Relaxed structures from a DFT study of these cases:
- an O vacancy with added F near the interface of amorphous Al2O3 on amorphous SiO2
- an O vacancy near the interface of amorphous Al2O3 on amorphous SiO2

They can include metastable forms and reference structures, such as a clean host or a free molecule. Learned potentials proposed many of the starting structures, and made any amorphous part.

A periodic cell (Al52O147Si35, charge -2), relaxed in r2SCAN:
234
Lattice="11 0 0 0 11 0 0 0 24.3453" pbc="T T T"
Al 5.319 0.932 0.145
Al 2.444 8.365 0.057
Al 2.539 2.95 0.163
O 2.697 6.366 0.185
O 4.307 8.585 0.228
O 1.119 1.958 0.43
Si 8.957 5.212 0.359
O 4.063 2.119 0.498
Al 1.094 0.187 0.731
O 2.535 10.181 0.67
Al 5.839 5.441 0.814
Al 10.545 2.765 0.871
O 7.624 4.655 1.13
O 8.073 8.262 1.145
O 9.444 1.505 1.158
Al 9.829 7.783 1.183
O 9.714 6.049 1.585
O 5.148 0.137 1.75
O 2.71 3.741 1.798
O 2.01 8.009 1.775
Al 4.092 9.682 1.75
O 5.546 4.004 2.034
Al 2.439 6.312 2.002
Al 4.251 2.935 2.138
O 10.942 3.504 2.429
Al 8.5 1.207 2.53
O 0.67 10.872 2.468
O 10.516 8.56 2.567
Al 7.323 9.026 2.644
O 5.59 8.558 2.727
O 7.49 10.777 2.759
Al 7.127 4.13 2.906
Al 5.285 6.728 2.873
Al 1.304 9.203 2.863
Al 10.348 5.146 2.964
O 1.189 5.515 2.967
O 7.134 2.236 3.121
Al 5.939 0.846 3.237
Al 1.553 3.689 3.193
O 3.087 9.878 3.23
O 3.557 6.555 3.431
O 4.424 1.995 3.64
O 8.764 4.376 3.665
Al 0.336 0.883 3.872
O 9.605 1.319 3.936
O 1.682 1.992 3.898
O 6.33 5.604 4.021
O 8.261 8.343 3.993
Al 10.146 8.018 4.249
O 10.12 6.288 4.301
O 2.726 4.075 4.519
O 0.936 8.568 4.505
Al 3.848 10.322 4.709
O 5.54 10.843 4.694
Al 2.977 5.756 4.887
Al 3.168 2.349 4.987
Al 9.373 2.383 5.334
Al 9.062 5.215 5.291
O 10.868 3.265 5.412
O 0.24 10.917 5.439
O 2.998 0.562 5.654
Al 7.829 8.243 5.713
O 3.514 8.844 5.659
Al 6.176 5.939 5.781
O 4.354 5.731 5.945
O 8.338 3.651 6.039
Al 1.828 8.348 5.95
O 8.005 6.434 6.089
O 6.064 7.745 6.118
O 9.778 8.392 6.113
O 7.934 10.057 6.072
Al 6.47 0.045 6.228
O 1.932 6.616 6.183
Al 9.663 10.434 6.377
Al 1.568 0.164 6.575
O 9.443 1.245 6.694
O 6.5 1.663 6.705
O 3.511 2.965 6.737
O 10.253 5.463 6.688
Al 4.697 8.519 6.885
Al 10.933 3.919 6.994
O 6.085 4.611 7.094
Al 7.095 3.175 7.159
Al 4.315 4.552 7.326
O 5.583 9.984 7.269
O 1.633 9.524 7.359
Al 9.704 6.899 7.524
O 1.222 1.45 7.715
O 1.487 4.237 7.696
Al 1.773 5.952 7.857
O 10.062 10.489 8.146
Al 2.452 2.806 8.235
Al 10.446 1.312 8.281
O 10.09 3.107 8.368
O 3.468 5.871 8.398
O 0.366 6.951 8.452
O 8.71 8.114 8.501
O 3.963 8.749 8.536
O 8.669 5.688 8.761
O 7.347 3.284 8.984
O 4.224 3.637 9.033
Al 2.383 9.376 8.997
Al 5.663 9.602 8.999
Al 8.889 9.71 9.185
Al 8.958 4.047 9.339
O 7.276 10.386 9.335
Al 7.707 6.999 9.41
O 6.179 7.914 9.647
O 5.004 0.109 9.726
Al 5.818 3.656 9.843
O 1.887 2.729 9.941
O 2.374 10.841 9.979
Al 3.675 5.309 10.149
O 10.776 1.033 10.157
O 1.678 5.45 10.213
Al 0.61 6.878 10.211
O 1.848 8.196 10.297
O 5.593 5.285 10.441
Al 6.619 0.638 10.514
Al 1.522 1.233 10.788
O 9.486 9.855 10.801
O 9.745 4.151 10.901
O 8.24 1.21 10.951
O 5.875 2.399 11.117
O 7.753 6.748 11.149
O 3.962 6.853 11.145
Al 3.966 10.809 11.106
Si 9.607 0.399 11.185
Al 5.823 6.962 11.239
O 10.299 7.252 11.22
Al 1.456 3.952 11.281
Si 2.875 7.963 11.617
O 3.269 4.142 11.699
O 3.628 9.308 11.891
O 5.767 10.898 11.948
O 3.052 0.983 12.061
O 0.892 2.346 12.184
Si 9.023 7.069 12.159
O 7.546 3.979 12.252
Si 9.13 4.281 12.393
Si 6.392 2.951 12.607
O 10.148 0.593 12.703
O 0.861 4.909 12.655
O 1.947 7.357 12.778
O 5.993 7.743 12.82
O 9.216 5.741 13.063
O 8.562 8.254 13.154
Si 10.736 1.986 13.301
O 5.263 3.849 13.347
Si 3.658 4.018 13.289
O 9.674 3.169 13.401
Si 6.051 0.231 13.504
O 6.814 1.679 13.521
Si 1.601 5.968 13.583
Si 3.199 1.098 13.692
Si 7.069 8.402 13.819
O 3.063 2.68 14.013
O 3.041 5.307 14.059
O 6.852 10.005 14.139
O 4.61 0.492 14.19
O 2.084 0.196 14.422
O 0.116 1.74 14.843
O 0.655 6.401 14.798
O 7.076 7.715 15.284
Si 1.037 0.642 15.579
O 0.212 10.396 16.137
Si 10.981 6.534 16.242
O 10.337 8.009 16.442
O 9.812 5.445 16.52
O 1.844 1.333 16.768
Si 6.894 7.839 16.882
O 5.431 7.252 17.239
O 1.144 6.317 17.327
O 7.103 9.426 17.311
Si 10.693 9.356 17.263
O 8.179 1.202 17.633
O 1.706 3.761 17.632
O 7.841 6.76 17.63
Si 8.878 5.545 17.855
O 3.236 8.292 17.868
O 8.223 4.038 18.034
Si 1.884 2.235 18.09
O 9.454 9.979 18.065
Si 7.975 10.598 18.096
O 3.43 5.653 18.23
Si 1.865 5.237 18.268
Si 4.233 7.074 18.284
O 0.759 9.015 18.401
Si 8.045 2.528 18.648
O 3.317 2.008 18.809
Si 2.256 8.983 18.949
O 9.79 6.092 19.085
O 0.755 1.736 19.152
O 2.708 10.498 19.167
O 6.557 2.292 19.273
O 7.295 10.759 19.56
O 1.137 5.197 19.721
O 4.72 7.195 19.824
Si 3.357 0.78 19.879
O 9.092 2.41 19.891
O 4.857 0.435 20.219
Si 6.369 0.948 20.195
O 2.369 8.087 20.283
Si 10.724 5.715 20.377
Si 0.805 1.383 20.758
O 10.937 0.095 21.137
O 2.387 1.188 21.125
O 9.752 4.664 21.116
Si 3.686 7.509 21.067
Si 9.612 3.093 21.294
O 0.107 6.753 21.518
O 0.127 2.584 21.586
O 6.697 1.29 21.694
O 3.371 6.195 21.929
O 4.429 8.636 21.923
O 10.088 8.952 22.115
O 8.611 2.746 22.495
Si 10.211 10.509 22.492
Si 0.222 7.915 22.648
O 8.751 0.146 22.728
O 1.754 8.413 22.804
Si 7.767 1.413 22.896
O 2.443 4.077 23.238
O 6.679 8.571 23.302
Si 5.158 9.15 23.255
O 5.058 10.729 23.308
Si 3.366 5.393 23.352
O 8.517 6.419 23.689
O 4.84 4.979 23.799
O 0.069 10.657 23.82
O 6.919 1.551 24.242
O 10.006 4.11 24.248
O 10.876 7.628 24.193
Si 7.177 7.314 24.257

A periodic cell (Al52O147Si35, charge +2), relaxed in r2SCAN:
234
Lattice="11 0 0 0 11 0 0 0 24.3453" pbc="T T T"
Al 2.467 8.214 0.019
O 2.852 6.309 0.057
Al 5.132 1.007 0.169
Al 2.421 3.023 0.177
O 4.337 8.579 0.238
Al 6.078 3.919 0.282
Si 8.933 5.253 0.325
O 1.052 1.934 0.432
O 3.915 2.177 0.639
O 2.506 10.136 0.584
Al 1.071 0.151 0.769
Al 10.505 2.823 0.875
O 7.631 4.476 0.97
O 8.384 8.447 1.024
O 9.247 1.693 1.081
Al 10.019 7.685 1.375
Al 3.978 9.78 1.604
O 5.113 0.14 1.722
O 2.62 4.033 1.677
O 9.493 6.017 1.692
O 1.852 7.804 1.659
Al 2.338 5.975 1.825
O 5.516 3.927 1.958
Al 4.028 3.114 2.293
O 10.976 3.555 2.41
Al 8.495 1.196 2.517
O 0.805 10.79 2.503
O 5.842 8.232 2.746
O 10.597 8.564 2.686
Al 7.428 8.998 2.684
O 7.47 10.767 2.667
Al 7.132 4.096 2.918
Al 1.383 9.04 2.89
Al 10.285 5.109 3.012
O 3.621 6.277 2.969
O 7.111 2.221 3.091
Al 5.899 0.862 3.221
O 1.19 5.517 3.227
O 3.177 9.679 3.171
Al 5.232 6.734 3.439
O 4.39 2.004 3.63
Al 1.253 3.686 3.707
O 8.801 4.168 3.72
O 9.69 1.347 3.828
O 6.509 5.536 3.849
Al 0.378 0.766 3.888
O 1.652 1.966 4.003
O 8.374 8.444 4.045
O 9.997 6.317 4.226
Al 10.215 8.032 4.382
O 2.858 4.035 4.527
Al 2.938 5.81 4.649
O 1.058 8.458 4.564
O 5.537 10.825 4.64
Al 3.863 10.248 4.688
Al 3.212 2.271 5.041
Al 9.393 2.626 5.064
O 10.958 3.583 5.154
O 4.57 6.334 5.167
Al 9.079 5.316 5.344
O 0.243 10.826 5.413
O 2.985 0.488 5.603
Al 6.236 6.056 5.747
O 3.565 8.841 5.693
Al 7.93 8.315 5.799
O 7.957 6.457 5.993
O 7.981 10.168 6.035
O 8.48 3.779 6.108
Al 1.916 8.259 6.051
Al 6.481 0.11 6.193
O 2.082 6.516 6.171
O 9.813 8.325 6.166
O 6.194 7.868 6.279
Al 9.634 10.723 6.321
O 9.615 1.507 6.479
O 6.581 1.772 6.488
Al 1.569 0.068 6.579
O 10.311 5.593 6.657
O 3.533 2.859 6.795
O 5.945 4.593 6.777
Al 10.921 4.011 6.903
Al 4.768 8.617 6.936
Al 7.134 3.258 7.079
O 5.576 10.137 7.286
O 1.663 9.479 7.404
Al 4.382 4.301 7.497
O 1.212 1.421 7.631
O 1.507 4.191 7.592
Al 9.87 7.004 7.615
Al 1.895 5.873 7.923
O 9.98 10.701 8.065
Al 2.337 2.717 8.191
O 3.656 5.774 8.237
Al 10.479 1.438 8.278
O 10.147 3.215 8.319
O 0.514 6.968 8.453
O 8.811 8.223 8.505
O 4.021 8.789 8.555
O 8.743 5.808 8.708
O 7.386 3.423 8.879
Al 5.711 9.695 9.032
O 4.428 3.604 9.122
Al 2.447 9.399 9.063
Al 8.927 9.826 9.173
Al 9.008 4.164 9.292
O 7.317 10.479 9.331
Al 7.793 7.117 9.414
O 6.252 8.001 9.642
O 5.057 0.184 9.779
O 1.968 2.732 9.908
Al 5.984 3.696 9.955
O 1.847 5.455 10.024
O 2.425 10.887 9.989
O 10.847 1.13 10.117
Al 3.836 5.314 10.151
Al 0.723 6.88 10.243
O 1.934 8.206 10.335
O 5.716 5.349 10.442
Al 6.681 0.69 10.578
Al 1.586 1.26 10.833
O 9.589 9.942 10.754
O 8.318 1.283 10.926
O 9.731 4.219 10.864
O 7.834 6.822 11.136
O 4.04 6.867 11.126
Si 9.69 0.483 11.158
O 5.991 2.437 11.188
Al 1.576 3.991 11.234
Al 5.913 7.034 11.245
O 10.368 7.309 11.17
Al 4.042 10.864 11.17
Si 2.981 7.989 11.646
O 3.354 4.168 11.692
O 3.761 9.321 11.861
O 5.837 10.955 12.003
O 3.04 0.945 12.148
Si 9.108 7.141 12.147
O 0.974 2.448 12.168
O 7.594 4.041 12.322
Si 9.182 4.35 12.386
O 0.927 5.099 12.449
O 10.263 0.666 12.659
Si 6.467 2.99 12.702
O 2.062 7.44 12.837
O 6.063 7.8 12.817
O 9.301 5.811 13.041
O 8.634 8.315 13.149
Si 10.821 2.055 13.294
Si 3.7 4.031 13.308
O 9.784 3.257 13.383
O 5.304 3.878 13.393
Si 6.121 0.266 13.568
O 6.894 1.713 13.598
Si 1.627 6.027 13.55
Si 3.24 1.103 13.784
Si 7.14 8.439 13.826
O 3.1 2.698 14.029
O 3.018 5.298 14.054
O 4.673 0.522 14.237
O 6.923 10.033 14.185
O 2.17 0.235 14.617
O 0.617 6.384 14.745
O 0.163 1.759 14.834
O 7.12 7.709 15.273
Si 1.022 0.682 15.672
Si 10.943 6.502 16.196
O 0.183 10.436 16.239
O 9.726 5.457 16.466
O 10.373 7.997 16.48
O 1.688 1.433 16.923
Si 6.824 7.795 16.851
O 5.341 7.183 17.133
O 1.093 6.168 17.266
O 6.998 9.371 17.336
Si 10.651 9.351 17.316
O 7.749 6.723 17.647
O 8.108 1.145 17.679
Si 8.767 5.482 17.776
O 3.076 8.097 17.84
O 8.096 3.98 17.923
O 1.309 3.695 18.13
O 9.359 9.909 18.11
Si 7.874 10.535 18.109
O 3.373 5.516 18.247
Si 4.171 6.952 18.195
Si 1.584 2.132 18.35
Si 1.774 5.227 18.359
O 0.688 9.023 18.516
Si 7.924 2.511 18.607
Si 2.229 8.917 18.93
O 2.834 10.401 19.009
O 9.643 5.896 19.097
O 2.983 1.994 19.158
O 6.433 2.266 19.245
O 0.474 1.327 19.289
O 7.122 10.721 19.562
O 4.732 7.186 19.721
O 1.164 5.607 19.831
O 8.959 2.527 19.896
Si 3.176 0.62 19.988
Si 6.218 0.938 20.164
Si 10.646 5.797 20.349
O 4.699 0.497 20.419
O 2.422 8.171 20.367
Si 0.508 0.936 20.878
Si 3.773 7.512 20.985
O 2.075 0.627 21.224
Si 9.589 3.08 21.282
O 10.07 4.595 21.255
O 10.649 7.052 21.404
O 10.546 10.708 21.44
O 6.665 1.312 21.65
O 10.89 2.193 21.697
O 3.514 6.195 21.88
O 4.471 8.616 21.951
O 8.493 2.922 22.493
Si 0.002 7.774 22.775
Si 7.59 1.65 22.877
O 1.446 8.415 22.932
O 9.392 8.804 22.866
Si 9.828 10.491 22.885
O 8.457 0.297 23.142
O 2.589 4.018 23.151
Si 3.538 5.32 23.237
O 6.717 8.573 23.29
Si 5.187 9.149 23.269
O 5.188 10.738 23.384
O 5.049 4.864 23.642
O 8.279 6.413 23.678
Si 8.114 8.031 23.784
O 6.503 2.146 24.085
O 10.813 10.514 24.12
O 10.067 4.226 24.244
O 10.706 7.159 24.22

A periodic cell (Al52O147Si35, charge -1, net moment 1 μB), relaxed in r2SCAN:
234
Lattice="11 0 0 0 11 0 0 0 24.3453" pbc="T T T"
Al 2.507 2.861 0.095
Al 5.262 0.865 0.169
O 0.981 2.001 0.286
Al 6.201 3.77 0.285
O 3.2 6.075 0.279
O 4.166 8.771 0.318
Si 8.926 5.143 0.384
Si 6.955 7.161 0.413
O 2.388 10.544 0.421
O 4.082 2.095 0.502
Al 0.874 0.284 0.757
Al 10.498 2.853 0.832
O 9.351 1.625 1.137
O 7.759 4.207 1.1
Al 9.803 7.762 1.165
O 8.056 8.268 1.2
O 1.91 8.062 1.521
O 9.547 6.033 1.626
O 2.623 3.595 1.728
O 5.244 0.118 1.773
Al 2.442 6.375 1.811
O 5.531 3.915 1.925
Al 4.404 9.555 1.943
Al 4.151 2.909 2.197
O 10.93 3.558 2.389
O 10.536 8.511 2.531
O 0.674 10.869 2.501
Al 8.556 1.262 2.594
Al 5.508 6.661 2.593
O 5.722 8.514 2.676
Al 7.458 9.084 2.723
O 1.248 5.57 2.846
Al 1.3 9.176 2.803
O 7.558 10.821 2.79
Al 7.17 4.102 2.935
Al 10.353 5.172 2.957
O 7.141 2.256 3.134
Al 1.543 3.702 3.147
O 3.756 6.482 3.062
O 3.154 9.793 3.155
Al 5.968 0.879 3.3
O 4.445 1.964 3.645
O 8.782 4.4 3.657
O 6.354 5.595 3.78
Al 0.38 0.858 3.935
O 1.672 2.025 3.899
O 9.67 1.36 3.952
O 8.351 8.342 4.014
O 2.841 4.089 4.333
O 10.215 6.266 4.306
Al 10.209 7.996 4.272
O 0.993 8.562 4.451
Al 3.067 5.796 4.658
Al 3.842 10.304 4.707
O 5.557 10.78 4.658
Al 3.165 2.364 4.98
Al 9.145 5.181 5.31
Al 9.437 2.368 5.398
O 10.891 3.327 5.417
O 0.277 10.89 5.462
O 2.995 0.562 5.602
Al 6.206 5.945 5.646
O 3.547 8.818 5.625
Al 7.881 8.201 5.739
O 4.404 5.726 5.755
O 7.979 6.369 5.915
Al 1.858 8.331 5.938
O 8.386 3.634 6.034
O 1.983 6.576 6.02
O 6.091 7.746 6.031
O 9.835 8.338 6.131
O 7.987 10.027 6.063
Al 6.514 0.005 6.214
Al 9.706 10.41 6.418
Al 1.61 0.158 6.611
O 6.543 1.654 6.572
O 9.499 1.221 6.719
O 3.503 3.003 6.664
O 10.286 5.485 6.708
O 6.094 4.593 6.942
Al 4.731 8.483 6.88
Al 10.974 3.936 7.031
Al 7.099 3.164 7.11
Al 4.338 4.577 7.216
O 5.614 9.962 7.246
O 1.674 9.51 7.347
Al 9.827 6.916 7.603
O 1.263 1.471 7.712
O 1.533 4.257 7.702
Al 1.851 5.976 7.733
O 10.111 10.472 8.173
Al 10.496 1.307 8.32
Al 2.514 2.829 8.253
O 3.537 5.893 8.293
O 10.117 3.103 8.368
O 0.478 6.953 8.434
O 8.762 8.113 8.501
O 4.001 8.756 8.532
O 8.72 5.69 8.734
O 7.34 3.298 8.926
O 4.233 3.64 8.963
Al 2.42 9.371 9.004
Al 5.687 9.607 8.992
Al 8.915 9.708 9.208
Al 8.966 4.04 9.33
O 7.305 10.399 9.307
Al 7.73 6.987 9.38
O 6.22 7.925 9.632
O 5.034 0.125 9.713
Al 5.817 3.646 9.815
O 1.926 2.718 9.953
O 2.409 10.838 9.989
Al 3.707 5.34 10.098
O 10.815 1.028 10.174
O 1.776 5.44 10.215
Al 0.695 6.855 10.209
O 1.893 8.199 10.311
O 5.613 5.285 10.387
Al 6.65 0.65 10.496
Al 1.562 1.224 10.813
O 9.493 9.861 10.825
O 8.273 1.229 10.925
O 9.759 4.133 10.887
O 5.905 2.416 11.106
O 7.79 6.732 11.122
O 4.005 6.861 11.117
Al 4.005 10.812 11.108
Si 9.629 0.408 11.193
Al 5.861 6.963 11.211
O 10.342 7.232 11.17
Al 1.532 3.943 11.292
Si 2.929 7.969 11.621
O 3.33 4.123 11.707
O 3.682 9.31 11.902
O 5.802 10.913 11.934
O 3.075 0.956 12.096
Si 9.069 7.058 12.123
O 0.934 2.338 12.209
O 7.583 3.987 12.26
Si 9.17 4.275 12.388
Si 6.428 2.959 12.601
O 0.907 4.916 12.64
O 10.158 0.6 12.712
O 2.008 7.356 12.783
O 6.028 7.751 12.785
O 9.272 5.742 13.04
O 8.604 8.235 13.132
Si 10.767 1.98 13.315
Si 3.704 4.007 13.298
O 9.725 3.18 13.414
O 5.31 3.849 13.364
Si 6.098 0.236 13.489
O 6.859 1.683 13.506
Si 1.65 5.967 13.575
Si 3.244 1.086 13.725
Si 7.106 8.407 13.776
O 3.112 2.671 14.036
O 3.076 5.293 14.069
O 6.915 10.01 14.105
O 4.665 0.481 14.199
O 2.152 0.201 14.517
O 0.696 6.417 14.784
O 0.125 1.69 14.861
O 7.06 7.728 15.249
Si 1.053 0.623 15.629
Si 0.003 6.514 16.215
O 0.27 10.355 16.22
O 9.818 5.424 16.437
O 10.354 7.98 16.479
Si 6.875 7.84 16.838
O 1.774 1.341 16.862
O 5.399 7.303 17.235
O 1.16 6.271 17.308
Si 10.709 9.312 17.32
O 7.12 9.412 17.309
O 7.793 6.711 17.549
O 8.212 1.175 17.646
Si 8.848 5.514 17.74
O 1.726 3.748 17.771
O 8.199 4.007 17.942
O 3.234 8.352 17.975
O 9.462 9.949 18.116
Si 7.984 10.573 18.102
Si 1.834 2.209 18.195
Si 1.874 5.257 18.319
O 3.432 5.715 18.341
Si 4.25 7.132 18.328
O 0.723 8.923 18.507
Si 8.012 2.525 18.599
O 3.26 1.939 18.913
O 9.752 6.063 18.973
Si 2.211 8.926 19.082
O 6.498 2.27 19.174
O 0.709 1.7 19.277
O 2.573 10.442 19.425
O 7.254 10.763 19.556
O 1.104 5.267 19.756
O 9.01 2.491 19.904
O 4.814 7.287 19.857
Si 3.281 0.75 20.013
Si 6.3 0.957 20.125
O 4.805 0.403 20.281
Si 10.655 5.798 20.291
O 2.396 7.966 20.378
Si 0.752 1.441 20.9
O 9.692 4.791 21.112
Si 3.776 7.484 21.106
O 2.337 1.228 21.27
Si 9.561 3.22 21.262
O 10.95 6.965 21.324
O 10.861 0.223 21.452
O 6.624 1.42 21.612
O 0.065 2.72 21.603
O 3.649 6.164 22.003
O 4.302 8.715 22.026
O 9.852 9.041 22.19
O 8.529 2.906 22.479
Si 10.986 7.934 22.61
Si 10.004 10.559 22.68
Si 7.648 1.599 22.81
O 8.557 0.287 22.887
O 1.496 8.445 22.896
O 2.736 3.954 23.157
Si 3.717 5.223 23.339
Si 5.139 9.069 23.342
O 5.48 10.622 23.374
O 6.381 8.082 23.538
O 5.256 4.705 23.555
O 7.992 6.175 23.905
O 10.497 7.331 24.015
O 6.64 2.018 24.096
O 10.707 10.51 24.111
O 10.077 4.215 24.168
Al 2.344 8.873 24.322

A periodic cell (Al52O147Si35, charge +1, net moment 1 μB), relaxed in r2SCAN:
234
Lattice="11 0 0 0 11 0 0 0 24.3453" pbc="T T T"
Al 5.299 1.017 0.141
O 4.303 8.757 0.149
Al 2.535 3.057 0.175
Al 6.267 3.875 0.251
Si 9.03 5.243 0.35
O 1.097 2.071 0.396
O 4.064 2.19 0.496
O 3.353 6.147 0.504
O 2.646 10.47 0.616
Al 1.122 0.34 0.797
Al 10.566 2.898 0.897
O 7.774 4.422 1.049
O 8.209 8.429 0.984
O 9.343 1.74 1.144
Al 9.951 7.828 1.127
O 9.588 6.137 1.629
O 2.054 8.123 1.576
Al 4.222 9.775 1.721
O 5.234 0.259 1.753
O 2.697 3.698 1.86
O 5.608 3.877 1.893
Al 2.559 6.462 2.012
Al 4.212 2.927 2.203
O 10.979 3.628 2.461
O 5.726 8.593 2.507
O 10.63 8.612 2.494
Al 7.463 9.137 2.524
O 0.801 10.96 2.521
Al 8.557 1.311 2.576
O 7.556 10.864 2.734
Al 1.391 9.245 2.829
Al 7.135 4.166 2.911
O 1.268 5.66 2.931
Al 10.35 5.237 2.975
O 7.167 2.295 3.196
O 3.196 9.867 3.168
Al 5.982 0.905 3.313
Al 1.59 3.837 3.256
O 3.683 6.719 3.463
O 8.729 4.509 3.644
Al 5.41 7.189 3.563
O 4.464 2.046 3.702
O 8.339 8.28 3.77
Al 0.423 0.953 3.927
O 9.697 1.392 3.914
O 6.233 5.565 3.869
O 1.698 2.15 3.997
Al 10.252 8.043 4.188
O 10.191 6.312 4.351
O 1.044 8.53 4.427
O 2.868 4.238 4.53
Al 3.83 10.337 4.721
O 5.531 10.811 4.673
Al 3.192 2.421 5.036
Al 3.021 5.92 4.959
O 5.981 7.776 5.234
Al 9.382 2.404 5.338
Al 9.097 5.221 5.322
O 10.791 3.425 5.389
O 0.313 10.927 5.407
Al 7.904 8.265 5.489
O 3.015 0.594 5.649
O 3.456 8.845 5.601
Al 6.231 5.849 5.67
O 9.805 8.533 5.9
O 7.955 10.065 5.865
O 8.26 3.622 5.983
O 7.898 6.464 6.018
Al 1.768 8.375 5.983
O 4.425 6.16 6.123
Al 6.452 10.873 6.243
O 1.928 6.642 6.269
Al 9.679 10.415 6.286
Al 1.594 0.173 6.596
O 9.475 1.232 6.632
O 3.463 3.032 6.727
Al 4.662 8.156 6.658
O 6.45 1.488 6.767
O 5.975 4.459 6.823
O 10.181 5.467 6.756
Al 10.909 3.918 7.037
Al 7.032 3.05 7.104
O 5.785 9.482 7.116
Al 4.304 4.536 7.406
O 1.605 9.537 7.36
O 1.209 1.472 7.688
O 1.456 4.233 7.727
Al 9.74 6.717 7.841
Al 1.787 5.926 7.986
O 10.02 10.453 8.068
Al 10.434 1.263 8.271
Al 2.432 2.797 8.268
O 10.037 3.058 8.347
O 3.93 8.61 8.356
O 3.488 5.79 8.46
O 8.713 8.025 8.486
O 0.373 6.899 8.568
O 8.642 5.609 8.843
O 7.275 3.281 8.903
Al 5.621 9.39 8.893
O 4.232 3.532 8.999
Al 2.424 9.318 8.966
Al 8.879 9.652 9.122
O 7.236 10.239 9.22
Al 8.907 3.932 9.383
Al 7.694 6.955 9.468
O 6.133 7.767 9.619
O 4.981 10.913 9.629
Al 5.788 3.564 9.861
O 2.39 10.789 9.938
O 1.867 2.678 9.952
O 10.789 0.96 10.112
Al 3.662 5.248 10.237
O 1.69 5.398 10.221
O 1.897 8.153 10.283
Al 6.602 0.491 10.409
Al 0.656 6.846 10.352
O 5.561 5.189 10.463
O 9.466 9.788 10.735
O 8.23 1.135 10.75
Al 1.528 1.162 10.793
O 9.777 4.062 10.899
Si 9.586 0.337 11.111
O 5.849 2.284 11.072
Al 3.978 10.745 11.082
O 7.726 6.688 11.184
O 3.969 6.799 11.178
O 10.259 7.19 11.233
Al 1.421 3.875 11.305
Al 5.815 6.868 11.28
Si 2.895 7.926 11.63
O 3.251 4.073 11.694
O 3.633 9.269 11.913
O 5.77 10.825 11.879
O 3.031 0.906 12.045
O 7.55 3.873 12.134
O 0.862 2.259 12.187
Si 9.003 6.996 12.199
Si 9.125 4.194 12.386
O 10.061 0.537 12.642
Si 6.392 2.863 12.552
O 0.841 4.852 12.661
O 1.892 7.279 12.7
O 5.979 7.685 12.829
O 9.184 5.648 13.067
O 8.556 8.186 13.179
Si 10.69 1.888 13.293
O 5.277 3.776 13.296
Si 3.669 3.958 13.284
Si 6.059 0.168 13.443
O 6.849 1.6 13.448
O 9.647 3.089 13.406
Si 1.599 5.912 13.579
Si 3.196 1.042 13.684
Si 7.054 8.352 13.823
O 3.062 2.627 13.996
O 3.053 5.264 14.026
O 4.627 0.45 14.127
O 6.856 9.958 14.095
O 2.114 0.161 14.482
O 0.062 1.601 14.825
O 0.684 6.403 14.791
O 7.043 7.692 15.291
Si 1.037 0.596 15.619
Si 0.02 6.51 16.244
O 0.278 10.338 16.241
O 9.836 5.424 16.461
O 10.378 7.974 16.51
O 1.777 1.37 16.805
Si 6.896 7.837 16.885
O 1.193 6.265 17.313
O 5.436 7.266 17.277
O 7.133 9.421 17.31
Si 10.719 9.309 17.352
O 7.848 6.744 17.6
O 8.246 1.186 17.681
O 1.657 3.738 17.805
Si 8.877 5.522 17.772
O 8.214 4.025 17.952
O 3.238 8.268 17.963
O 9.469 9.941 18.143
Si 7.997 10.58 18.115
Si 1.823 2.191 18.174
Si 1.895 5.242 18.327
O 3.467 5.64 18.316
Si 4.266 7.064 18.336
O 0.752 8.956 18.532
Si 8.055 2.549 18.62
O 3.257 1.953 18.89
O 9.795 6.041 19.009
Si 2.258 8.929 19.055
O 0.711 1.623 19.244
O 6.555 2.303 19.225
O 2.719 10.432 19.332
O 7.246 10.759 19.557
O 1.179 5.33 19.791
O 9.074 2.558 19.914
O 4.806 7.21 19.876
Si 3.322 0.761 19.984
Si 6.355 0.982 20.157
Si 10.725 5.843 20.316
O 4.84 0.521 20.364
O 2.417 8.015 20.388
Si 0.764 1.393 20.865
Si 3.807 7.578 21.104
O 2.341 1.165 21.24
O 9.828 4.829 21.198
Si 9.646 3.256 21.272
O 10.983 7.065 21.312
O 10.855 0.188 21.433
O 6.789 1.38 21.636
O 0.129 2.685 21.596
O 4.39 8.9 21.857
O 3.678 6.416 22.204
O 9.88 9.062 22.406
O 8.62 2.963 22.507
Si 0.087 7.976 22.628
Si 10.103 10.612 22.762
Si 7.759 1.649 22.851
O 1.586 8.557 22.875
O 8.679 0.354 23.062
O 6.586 8.345 23.2
Si 5.215 9.217 23.18
O 2.752 4.17 23.265
O 5.477 10.769 23.363
Si 3.784 5.396 23.468
O 5.322 4.848 23.57
O 8.26 6.299 23.708
O 6.691 2.128 24.089
O 10.749 7.311 24.06
O 10.966 10.624 24.115
O 10.179 4.266 24.233
Si 7.254 7.427 24.332
Al 2.471 8.797 24.307
